| Crystal | Symmetry | System | Method | Input longitudinal modulus for the AMSET calculation [GPa] |
|---|---|---|---|---|
| Sn5SeS4 | Cmc21, orthorhombic | temperature: 600, bands: hse06, carriers: holes, doping: 19 | strained cells' stresses (r2SCAN) | 42 |
| Sr4PtBi2 | I-42d | temperature: 900, bands: hse06, carriers: electrons, doping: 19 | strained cells' stresses (r2SCAN+rVV10) | 57 |
| Ag3Sn2Ge3P6 | I-43m, cubic | temperature: 900, bands: hse06, carriers: electrons, doping: 19 | strained cells' stresses (r2SCAN+rVV10) | 125 |
| rhombohedral bismuth(III) telluride | - | temperature: 300, bands: hse06, carriers: holes, doping: 19 | strained cells' stresses (r2SCAN+rVV10) | 54 |
| Mg2As2Te2Se3 | P-3m1, trigonal | temperature: 600, bands: hse06, carriers: electrons, doping: 19 | strained cells' stresses (r2SCAN+rVV10) | 75 |
| Au3AsS3 | P-43m, cubic | - | strained cells' stresses (r2SCAN+rVV10) | 28 |
| TlBiTe2 | R3m | temperature: 300, bands: hse06, carriers: electrons, doping: 19 | strained cells' stresses (r2SCAN+rVV10) | 55 |
| BiCuOSe (bismuth copper selenium oxide) | P4/nmm, tetragonal | temperature: 600, bands: hse06, carriers: holes, doping: 19 | strained cells' stresses (r2SCAN+rVV10) | 140 |
| NbP2S8 | P-4n2 | - | strained cells' stresses (r2SCAN) | 25 |
| ZnGa2GeO6 | R3 | temperature: 300, bands: hse06, carriers: electrons, doping: 19 | strained cells' stresses (r2SCAN) | 360 |
| Au3TaTe4 | P-43m | temperature: 600, bands: hse06, carriers: electrons, doping: 19 | strained cells' stresses (r2SCAN+rVV10) | 56 |
| CuZn2Au3Si2Te8 | P-4, tetragonal | - | strained cells' stresses (r2SCAN) | 86 |
| MgCdSb4 | F222, orthorhombic | temperature: 600, bands: hse06, carriers: holes, doping: 19 | strained cells' stresses (r2SCAN+rVV10) | 57 |
| rock-salt BaSe | Fm-3m | temperature: 300, bands: hse06, carriers: holes, doping: 19 | strained cells' stresses (r2SCAN+rVV10) | 72 |
| half-Heusler ScNiSb | - | temperature: 300, bands: hse06, carriers: holes, doping: 19 | strained cells' stresses (r2SCAN) | 212 |
| monoclinic zinc diarsenide | - | - | strained cells' stresses (r2SCAN) | 107 |